Calculated properties

compound & symmetry & case & functional & remark & net spin on the atom (in its Voronoi cell) [electrons] \\
\hline
diamond cubic elemental silicon & - & In-vacancy pair (In_Si–V_Si), charge -2, spin 1/2, about C2h symmetry, nucleus: Si with 3 Si at 2.34 to 2.39 Å and 1 In at 2.83 Å, with the most spin, mean of 4 alike & DD-PBE0 on HSE06 geometries & - & 0.139 \\
3C-carborundum & - & O-vacancy pair (O_C–V_Si), 3C polytype, charge 0, spin 1, about C3v symmetry, nucleus: Si with 4 C at 1.88 to 1.89 Å, 4.66 Å from the atom with the most spin, mean of 6 alike & r2SCAN on HSE06 geometries & - & 0.004 \\
monoclinic hafnium(IV) oxide & P2_1/c & Si-N pair (Si_Hf–N_i), charge 0, spin 1/2, about C1 symmetry, nucleus: Hf with 7 O at 2.00 to 2.19 Å, 3.07 Å from the atom with the most spin & PBEsol on HSE06 geometries & this charge is never the stable one & 0.010 \\